Computed values

1. monoclinic ZrO2 in P21/c, Al on Zr's site next to C on O's site, charge +3, at a 3-fold site of O, C1 symmetry, atom: the defect's C, with 2 O and 1 Al as neighbours: r²SCAN on-site force constant along the stiffest axis (all other atoms fixed) 64.0 eV/Å², on-site force constant along the intermediate principal axis (all other atoms fixed) 51.5 eV/Å², smallest eigenvalue of the on-site force-constant matrix with all other atoms held fixed 12.1 eV/Å²
2. diamond cubic Si in No. 227, complex formed by substitutional Au and substitutional N (Au_Si–N_Si), charge +1, Cs symmetry, atom: the defect's N, with 3 Si as neighbours: r²SCAN on-site force constant along the stiffest axis (all other atoms fixed) 17.3 eV/Å², on-site force constant along the intermediate principal axis (all other atoms fixed) 17.3 eV/Å², smallest eigenvalue of the on-site force-constant matrix with all other atoms held fixed 5.51 eV/Å²
3. HfZrO₄ in No. 7, complex formed by Si replacing Hf and an O interstitial (Si_Hf–Oᵢ), polar orthorhombic phase, Hf and Zr in alternate (001) planes, charge 0, C1 symmetry, atom: the defect's O, with 1 O, 1 Si and 1 Zr as neighbours: r²SCAN (remark: the structure may be metastable in r2SCAN) on-site force constant along the stiffest axis (all other atoms fixed) 37.1 eV/Å², on-site force constant along the intermediate principal axis (all other atoms fixed) 17.2 eV/Å², smallest eigenvalue of the on-site force-constant matrix with all other atoms held fixed 4.52 eV/Å²
4. sinoite (Si₂N₂O), C replacing N (C_N), charge 0, C1 symmetry, atom: the defect's C, with 3 Si as neighbours: r²SCAN on-site force constant along the stiffest axis (all other atoms fixed) 37.8 eV/Å², on-site force constant along the intermediate principal axis (all other atoms fixed) 36.2 eV/Å², smallest eigenvalue of the on-site force-constant matrix with all other atoms held fixed 8.43 eV/Å²
5. quartz (SiO₂) in No. 154, complex formed by Al replacing Si and F replacing O (Al_Si–F_O), charge 0, C1 symmetry, atom: the defect's F, with 1 Si and 1 Al as neighbours: r²SCAN on-site force constant along the stiffest axis (all other atoms fixed) 26.4 eV/Å², on-site force constant along the intermediate principal axis (all other atoms fixed) 6.46 eV/Å², smallest eigenvalue of the on-site force-constant matrix with all other atoms held fixed 3.83 eV/Å²
6. β-Si₃N₄ in No. 176, complex formed by Mg replacing Si and a N monovacancy (Mg_Si–V_N), charge -1, Cs symmetry, atom: the defect's Mg, with 3 N as neighbours: r²SCAN on-site force constant along the stiffest axis (all other atoms fixed) 20.3 eV/Å², on-site force constant along the intermediate principal axis (all other atoms fixed) 15.8 eV/Å², smallest eigenvalue of the on-site force-constant matrix with all other atoms held fixed 7.46 eV/Å²
7. bixbyite In₂O₃, O interstitial (Oᵢ), charge +1, C1 symmetry, atom: the defect's O, with 1 O and 2 In as neighbours: r²SCAN on-site force constant along the stiffest axis (all other atoms fixed) 33.8 eV/Å², on-site force constant along the intermediate principal axis (all other atoms fixed) 10.4 eV/Å², smallest eigenvalue of the on-site force-constant matrix with all other atoms held fixed 2.40 eV/Å²
8. monoclinic Ga₂O₃, complex formed by C replacing O and N replacing O (C_O–N_O), charge +3, at a 3-fold site of O, C1 symmetry, atom: the defect's C, with 1 N, 1 O and 1 Ga as neighbours: r²SCAN (remark: the structure may be metastable in r2SCAN) on-site force constant along the stiffest axis (all other atoms fixed) 61.1 eV/Å², on-site force constant along the intermediate principal axis (all other atoms fixed) 33.7 eV/Å², smallest eigenvalue of the on-site force-constant matrix with all other atoms held fixed 12.6 eV/Å²